Computed values

formula & symmetry & theory & lowest zone-center optical phonon frequency (negative if imaginary) [cm^-1] \\
\hline
Cs2K2ZnSb2 & R-3m & SOGGA & 26.39 \\